DFT results

Compound; Case; Theory; Remark; Trap energy E_T − E_V for the +1/0 transition, with E_V of 4H-SiC [eV]
an O vacancy near the interface of SiO2 on 4H-SiC(11-20); 4.9 Å into the amorphous SiO2 from interface 1, at a site bonded to 2 Si; HISS; "one site in one model; a metastable level in HSE06; the same calculation in HSE06 missed its lab check"; 1.15